Calculated properties

Calculations on a Ba2Zn(110) slab in I4/mmm (film 14.3 angstroms in thickness) with r²SCAN+SOC yield a workfunction of 2.45 eV. Calculations on a BaIrRhCu(11-20) slab in R3m (film 4.3 angstroms in thickness) with DFT (PBEsol) yield a workfunction of 4.09 eV. Calculations on the (101) surface of Zr4AuAs in P4/mcc (4.2 Å film) with DFT (PBEsol) yield a workfunction of 3.77 eV. With mBEEF, we obtain for an Y3PdCu2(110) slab in P4/mmm (film 7.3 angstroms in thickness) a workfunction of 3.27 eV. With DFT (PBEsol), we obtain for a PdAu3In2(100) slab in C2/m (film 11.9 angstroms in thickness) a workfunction of 4.48 eV. Calculations on a Ti4MoIr3(100) slab in I4/mmm (film 4.4 angstroms in thickness) with r2SCAN meta-GGA yield a workfunction of 4.29 eV. Calculations on an Y3Ru2Ge4(010) slab in C2/m (film 6.4 angstroms in thickness) with r2SCAN meta-GGA yield a workfunction of 3.92 eV. Calculations on the (110) surface of VNi2Al in P4/mmm (5.6 Å film) with r2SCAN meta-GGA (remark: doubtful: the cells may be in different spin or electronic states, so their differences needn't come from the stated change) yield a workfunction of 4.65 eV. Calculations on an In2B2As3Sb(010) slab in Cm (film 5.6 angstroms in thickness) with r2SCAN meta-GGA yield a workfunction of 4.92 eV. Calculations on a Mg2CuAl(110) slab in P4mm (film 6.4 angstroms in thickness) with r2SCAN meta-GGA yield a workfunction of 3.96 eV. With LDA+U, we obtain for a two-dimensional structure of copper peroxide in R-3m (layer count 1) a workfunction of 7.88 eV. With rev-vdW-DF2, we obtain for a sheet of TaSSe in R3m (2 layers) (remark: doubtful) a workfunction of 5.93 eV.